DFT results

Crystal; Space group; Method; Remark; κph,a (300 K, r2SCAN+U BTE) [W/m-K]; b-axis κL at 300 K from the phonon BTE with r2SCAN+U [W/m-K]; κL along c at 300 K (r2SCAN+U, phonon BTE) [W/m-K]; Lattice thermal conductivity along the most conductive direction at 300 K (BTE, r2SCAN+U) [W/m-K]; Orientation-averaged κph at 300 K with all elements monoisotopic (Boltzmann transport, r2SCAN with a Hubbard U correction) [W/m-K]
Na2Ti3Cl8; R-3m; r²SCAN+U; without scattering by spins; 1.86; 1.95; 1.48; 1.95; 1.72